First-principles data

Calculations on K4AuCuAsP (Cm) with vdW-DF-C09 yield a ΔEf of -0.46 eV/atom.
With HSEsol, we obtain for the tetragonal NiCoFe3Mn(110) surface (P4mm, tetragonal) (5.2 Å thick film) (remark: doubtful) a work function Φ of 4.68 eV.
With HSE06 hybrid DFT, we obtain for the (100) surface of MgGa2Al2 (I4/mmm) (4.1 Å film) a calculated bandgap of 0.00 eV.
With r2SCAN meta-GGA, we obtain for the point defect v_Co^× in rhombohedral CoSrGe2 (R-3m, rhombohedral) (32-site supercell) (remark: doubtful) a total spin moment per cell of 6.033 μ_B.
Calculations on triclinic Pb4Mg4Te3SSe4 (P1, triclinic) with r2SCAN meta-GGA (remark: doubtful) yield an electron effective mass of 0.29 mₑ.
Calculations on hexagonal InHf4C2Sb (P-6m2, hexagonal) with HSEsol yield a density of states within about 0.2 eV of the Fermi energy of 0.295 states/eV per atom.
Calculations on the tetragonal Cu4Ag2Ni(100) surface (I4mm, tetragonal) (4.1 Å thick film) with r2SCAN meta-GGA yield an avg. NN distance rNN of 2.480 Å, a geometric slab thickness excluding atomic radii of 3.045 Å and a minimum distance between any two atoms of 2.316 Å.
With HSE06 hybrid DFT, we obtain for the point defect Sc_Cu in T′-lanthanum cuprate (1 in every 5 substituted) a density of states within about 0.4 eV of the Fermi energy of 0.078 states/eV per atom.
Calculations on the tetragonal AgZrHf(100) surface (I4mm, tetragonal) (6.4 Å thick film) with HSE06 hybrid DFT (remark: doubtful: it includes the strain energy of another functional's geometry) yield a surface energy of 1.89 J/m².
Calculations on tetragonal AlAgZr2 (I4/mmm, tetragonal) with MACE-MPA-0 (machine-learned potential) yield a minimum optical phonon frequency ω_min at the Γ point (imaginary modes negative) of 118.9 cm-1.
With r2SCAN+D3(BJ), we obtain for Nb substituting for Te in Ba2CuTeO6 (I4/mmm) (1 in 4) an energy of substitution of -5.09 eV.
With r2SCAN meta-GGA, we obtain for the monoclinic ZnNa2PH(100) surface (P21/m, monoclinic) (12.0 Å thick film) an EA of 0.85 eV.
Calculations on the point defect Mg_Pt^× (next to 5 Mg and 4 Zr) in orthorhombic Pt2ZrMg3 (Pmc21, orthorhombic) (24-site supercell) with r2SCAN meta-GGA yield a density of states within about 0.4 eV of the Fermi energy of 0.491 states/eV per atom.
With vdW-DF3-opt2, we obtain for the point defect v_Si^× in orthorhombic ordered Ge0.2Si0.8O2 (F222, orthorhombic) (30-site supercell) a calculated largest energy gap near the Fermi level of 3.576 eV and a calculated E_LUMO − E_HOMO of 3.576 eV.
Calculations on orthorhombic Ga4Ni2ScLu (Amm2, orthorhombic) with r2SCAN meta-GGA yield a V/N of 15.8 A^3/atom.
With MACE-MPA-0 (machine-learned potential), we obtain for trigonal VNb2TaC2 (P3m1, trigonal) a stiffness matrix element C44 of 68.32 GPa, a Poisson's ratio (Hill) of 0.330, a longitudinal sound velocity vl (polycrystalline) of 6.351 km/s, a polycrystalline transverse sound velocity of 3.201 km/s and a Debye temperature derived from elastic moduli of 451.2 K.
Calculations on the point defect v_Pd^× in tetragonal Cu4Pd2Ca2P5 (I4/mmm, tetragonal) (26-atom cell, chemical potentials of the pure elements) with MS0 (remark: doubtful: it includes the strain energy of another functional's geometry) yield a ΔEf of 0.69 eV.
With HSE03, we obtain for the point defect P_Se (site 4 of 4) in a sheet of TaZr3Se8 (doped with 6.25% phosphorus) a work function Φ of 5.10 eV.
Calculations on the tetragonal NiPdPtFe(100) surface (I-4m2, tetragonal) (5.7 Å thick film) with BEEF-vdW yield a work function Φ of 5.04 eV.
With HSE06 hybrid DFT, we obtain for tetragonal AgMg2BaSi (I4mm, tetragonal) (remark: doubtful: it includes the strain energy of another functional's geometry) a ΔEf of -0.30 eV/atom.
With MACE-MPA-0 (machine-learned potential), we obtain for the (10-10) surface of ScPtNiGa (P63mc) (7.2 Å film) a surface energy of 1.74 J/m².
Calculations on Ta substituting for Ni in B2 NiMn (Pm-3m) (1 in 16) with MACE-MPA-0 (machine-learned potential) yield an energy of substitution of 0.55 eV.
With HSE06 hybrid DFT, we obtain for the point defect Sn_Mg (site 3 of 3) in tetragonal Ir4NbMg3 (P4/mmm, tetragonal) (1 in every 12 substituted) an energy of substitution of -0.28 eV.
With HSE06 hybrid DFT, we obtain for the point defect Se_I in trigonal CuNaClI (P3m1, trigonal) (1 in every 9 substituted) a calculated largest energy gap near the Fermi level of 2.886 eV and a calculated E_LUMO − E_HOMO of 0.000 eV.
Calculations on the rhombohedral ZrSrPI(11-20) surface (R3m, rhombohedral) (6.0 Å thick film) with rMS-RPBEl (remark: doubtful: it includes the strain energy of another functional's geometry) yield a surface energy of 0.45 J/m².
With DFT (PBEsol), we obtain for the point defect Fe_Pt (site 2 of 5) in tetragonal Pd3Pt12Cr (P4/mmm, tetragonal) (doped with 8.33% iron) a density of states within about 0.4 eV of the Fermi energy of 1.153 states/eV per atom, a spin polarisation near the Fermi level of 9.60 %, a total spin moment per cell of 7.526 μ_B and a maximum local spin moment of 3.290 μ_B.
Calculations on a neutral Fe-on-Ge antisite in Mn4FeGe3 (P-31m) (32-atom cell) with mBEEF yield a density of states within about 0.4 eV of the Fermi energy of 0.448 states/eV per atom, a spin polarisation near the Fermi level of -24.34 %, a total spin moment per cell of 63.59 μ_B and a maximum local spin moment of 3.707 μ_B.
Calculations on Te substituting for Se (site 4 of 5) in Mo3VS3Se5 (P3m1) (1 in 15) with PBEsol+DMFT yield a largest long-lived d-shell local moment in the paramagnetic state of 0.558 μ_B and a maximum instantaneous local moment of a d shell of 1.836 μ_B.
Calculations on Sc5Ag4Al (P4/mmm) with DFT-LDA yield a density of states within about 0.2 eV of the Fermi energy of 0.799 states/eV per atom.
Calculations on BeZn3Se2S2 (Cmm2) with HSE06 hybrid DFT yield a ΔEf of -0.93 eV/atom.
With r2SCAN+D3(BJ), we obtain for monoclinic Ag9Mg2Sr (C2/m, monoclinic) a density of states within about 0.4 eV of the Fermi energy of 0.311 states/eV per atom.
With HSE06 hybrid DFT, we obtain for HfWO5 (P1) a calculated bandgap of 2.12 eV.